Simulation summary

1. Y2Al3C3N [P-6m2]: r²SCAN density 4.36 g/cm³, energy above competing phases 81 meV/atom, cohesive energy 5.87 eV/atom